Relaxed structures from a DFT study of I on As's site in Al2SbAs (P-4m2)

They can include metastable forms and reference structures, such as a clean host or a free molecule. Learned potentials proposed many of the starting structures, and made any amorphous part.

A periodic cell (Al24As11ISb12, charge +1, net moment 1 μB), relaxed in DD-RSH-CAM:
48
Lattice="-4.1789 -8.3578 -5.9181 4.1789 -8.3578 5.9181 -8.3578 4.1789 5.9181" pbc="T T T"
As -6.355 -6.278 -2.937
Al -2.098 -12.563 -1.629
Al -6.275 -8.39 -1.626
Al -6.275 -4.159 -1.641
Al -2.077 -8.702 -1.412
Al -2.09 -3.835 -1.404
Sb -4.164 -12.533 -0.01
Sb -8.343 -8.362 -0.011
Sb -4.215 -8.355 0.007
Sb -8.354 -4.218 -0.03
Sb -4.228 -4.182 0.016
Al -0.374 -14.624 1.364
Al -7.986 -2.085 1.389
Al -4.195 -10.456 1.586
Al -0.034 -10.44 1.602
Al -8.296 -6.287 1.585
Al -4.137 -6.272 1.603
Al -0.006 -6.266 1.607
Al -4.133 -2.079 1.594
Al 0.009 -2.089 1.6
As -6.281 -10.447 2.935
As -2.11 -10.43 2.948
As -10.411 -6.33 2.898
I -10.447 -2.087 2.938
As -2.057 -2.108 2.948
As -6.23 -6.286 2.952
As -2.071 -6.259 2.961
As -6.18 -2.087 3.007
Al -6.269 -12.507 4.291
Al -6.257 -8.384 4.292
Al -2.07 -8.346 4.303
Al 2.07 -8.329 4.295
Al -6.23 -4.212 4.308
Al -2.071 -4.18 4.318
Al -6.243 0.036 4.308
Sb 0.004 -8.36 5.915
Sb -8.356 -8.307 5.877
Sb -4.169 -8.311 5.891
Sb -8.299 -4.172 5.93
Sb -4.159 -4.176 5.91
Sb -8.306 -0.003 5.931
Al -0.05 -6.263 7.489
Al -4.166 -6.246 7.512
Al -4.189 -2.091 7.493
As -6.277 -6.207 8.826
As -2.105 -6.249 8.878
As -6.265 -2.09 8.858
Sb -4.182 -4.223 11.794

A periodic cell (Al24As11ISb12), relaxed in DD-RSH-CAM:
48
Lattice="-4.1789 -8.3578 -5.9181 4.1789 -8.3578 5.9181 -8.3578 4.1789 5.9181" pbc="T T T"
As -6.367 -6.294 -2.926
Al -2.104 -12.573 -1.637
Al -6.275 -8.406 -1.624
Al -6.277 -4.171 -1.637
Al -2.082 -8.726 -1.419
Al -2.092 -3.863 -1.427
Sb -4.214 -8.369 0.012
Sb -8.357 -4.22 -0.028
Sb -4.224 -4.196 0.014
Al -0.407 -14.639 1.363
Al -7.994 -2.095 1.409
Al -4.199 -10.467 1.595
Al -0.039 -10.457 1.602
Al -8.297 -6.292 1.586
Al -4.138 -6.282 1.608
Al -0.009 -6.276 1.607
Al -4.134 -2.097 1.598
Al 0.006 -2.1 1.598
As -6.291 -10.46 2.936
As -10.414 -6.342 2.89
I -10.459 -2.097 2.937
As -2.056 -2.122 2.949
As -2.113 -10.443 2.951
As -6.232 -6.299 2.956
As -2.071 -6.269 2.965
As -6.18 -2.1 3.01
Al -6.274 -12.519 4.294
Al -6.262 -8.399 4.295
Al -2.074 -8.36 4.303
Al 2.063 -8.351 4.29
Al -6.237 -4.222 4.308
Al -2.072 -4.19 4.318
Al -6.25 0.022 4.308
Sb -0.001 -8.374 5.92
Sb -8.368 -8.323 5.876
Sb -4.171 -8.329 5.892
Sb -8.309 -4.186 5.931
Sb -4.163 -4.188 5.91
Sb 0.013 -4.188 5.914
Sb -8.316 -0.015 5.928
Sb -4.169 -0.016 5.91
Al -4.175 -6.262 7.513
Al -0.055 -6.277 7.497
Al -4.199 -2.103 7.498
As -6.283 -6.227 8.821
As -2.116 -6.26 8.879
As -6.273 -2.107 8.863
Sb -4.192 -4.234 11.792

A periodic cell (Al24As11ISb12, net moment 2 μB), relaxed in DD-RSH-CAM:
48
Lattice="-4.1789 -8.3578 -5.9181 4.1789 -8.3578 5.9181 -8.3578 4.1789 5.9181" pbc="T T T"
I -2.14 -6.237 -2.969
As -6.374 -6.267 -2.923
Al -2.104 -12.579 -1.628
Al -6.274 -8.385 -1.623
Al -6.303 -4.141 -1.623
Al -2.095 -8.684 -1.514
Al -2.119 -3.822 -1.493
Sb -4.177 -12.532 -0.005
Sb -8.329 -8.354 0.007
Sb -4.202 -8.354 -0.004
Sb -8.362 -4.204 0.011
Sb -4.234 -4.151 0.003
Al -0.354 -14.615 1.413
Al -7.952 -2.077 1.432
Al -4.202 -10.443 1.581
Al -0.05 -10.405 1.593
Al -8.291 -6.286 1.609
Al -4.133 -6.255 1.577
Al -0.02 -6.253 1.576
Al -4.136 -2.063 1.589
Al 0.014 -2.098 1.589
As -10.419 -6.386 2.891
As -2.054 -2.096 2.937
As -6.271 -10.436 2.953
As -2.127 -10.416 2.953
As -6.208 -6.282 2.962
As -2.076 -6.243 2.956
As -6.133 -2.075 3.035
Al -6.267 -12.494 4.317
Al -6.254 -8.374 4.316
Al -2.1 -8.331 4.305
Al 2.056 -8.293 4.294
Al -6.224 -4.205 4.322
Al -2.078 -4.163 4.309
Al -6.236 0.047 4.329
Sb -8.364 -8.298 5.894
Sb -4.174 -8.307 5.928
Sb -0.021 -8.342 5.912
Sb -8.33 -4.161 5.894
Sb -4.15 -4.163 5.925
Sb -8.338 0.011 5.896
Al -0.067 -6.258 7.501
Al -4.175 -6.228 7.534
Al -4.183 -2.08 7.514
As -6.299 -6.133 8.816
As -6.278 -2.08 8.842
As -2.107 -6.236 8.9
Sb -4.192 -4.208 11.805
